First-principles data

Within PET-OMat-S (machine-learned potential), Pb3STe2 [Cmcm] is found to have a volume per atom of 33 Å^3/atom.
SnCdGe$_{2}$O$_{7}$ [C2, No. 5] was studied in DFT-PBEsol, where its m$_{h}$* (harmonic average over directions) equals 2.439 m_0.
ordered Zr$_{0.5}$Ti$_{0.5}$O$_{2}$ [I$\bar{4}$m2, No. 119] (-3% biaxial strain in the (001) plane) was studied in rigid-ion Morse (force field), where its volume per atom equals 13 Å^3/atom.
AlPtCoTi [Pmmm, No. 47] was studied in DFT-PBE, where its density of states N(E) averaged over approximately E$_{F}$ ± 0.2 eV equals 0.729 states/eV per atom, its average Fermi velocity equals 3.108 10⁵ m/s, its near-E$_{F}$ spin polarization equals 26.83 % and its highest spin magnetic moment among all atomic sites equals 0.911 μB.